Simulation summary

When a neutral Ba self-interstitial (Baᵢ) in trigonal BaGeOsO₆ [P312] (27-atom cell) is calculated with DFT-r2SCAN, the largest shift of a host atom is 0.437 Å.
We ran HISS on rhombohedral MnFe₂Ni (112̄0) [R3̄m] (6.1 Å film) (remark: doubtful) and found that its work function is 3.8 eV.